Compound; Case; Method; Remark; Result
Cl substituting for Mo at the metastable form of the coincidence interface of tetragonal MoSi2(110) with O-terminated α-quartz SiO2(0001); one solute atom per 1.59 nm², matched at 9:7 surface cells, rotated by 19°, SiO2 strained by 4.4% and 4%; r2SCAN; "not checked against measurements; an idealized interface, with no sites tried inside the SiO2; the partner has distorted; the clean interface may be only metastable; a lower, rearranged form isn't counted; the host has moments that may be an artifact; the conductor would break within itself first; the fracture surfaces are metastable; the bare oxygen-rich face may have a lower form"; free-surface segregation energy (substitutional, bulk MoSi₂ reference, solute on the MoSi₂ fracture face, negative = binding) -8.33 eV
S substituting for Mo at the coincidence interface of tetragonal MoSi2(110) with Si-terminated 3C-SiC(111); Γ = 1/0.71 atoms/nm², 4:9 interface supercell, twisted by 0.1°, SiC lattice strained -2% and -2.3%; r2SCAN; "not checked against measurements; an idealized interface, with no sites tried inside the SiC"; free-surface segregation energy (substitutional, bulk MoSi₂ reference, solute on the MoSi₂ fracture face, negative = binding) -5.82 eV
Cl substituting for Mo at the tetragonal MoSi₂(110)/Ti-terminated TiN(111) coincidence interface; Γ = 1/0.71 atoms/nm², 4:9 interface supercell, twisted by 0.1°, TiN lattice strained 0.9% and 0.6%; r2SCAN; "not checked against measurements; an idealized interface, with no sites tried inside the TiN; the conductor would break within itself first"; free-surface segregation energy (substitutional, bulk MoSi₂ reference, solute on the MoSi₂ fracture face, negative = binding) -6.87 eV
Si substituting for Mo at the coincidence interface of tetragonal MoSi2(110) with N-terminated wurtzite AlN(000-1); interface area per antisite atom 0.71 nm², commensurate at 4:9 surface cells, 0.1° twist, AlN strains -2.8% / -3.1%; r2SCAN; "not checked against measurements; an idealized interface, with no sites tried inside the AlN; the conductor would break within itself first; the fracture surfaces are metastable; includes a transfer of charge that parted faces wouldn't have"; free-surface segregation energy from a substitutional site in bulk MoSi2 (negative if bound) (antisite atom on the AlN fracture surface) -10.20 eV